DFT results

C10Br8N2 (P21/c)
functional: LDA
remark: doubtful
directionally averaged hole effective mass (harmonic mean): 3.533 m0

Sn2Cd3Se3Te2 (R3m)
functional: r²SCAN
directionally averaged hole effective mass (harmonic mean): 0.504 m0

Cd4AtI7 (Cm)
functional: HSE12
remark: doubtful
directionally averaged hole effective mass (harmonic mean): 0.761 m0

Al4SnGeTe2 (I-4)
functional: PBEsol
directionally averaged hole effective mass (harmonic mean): 0.184 m0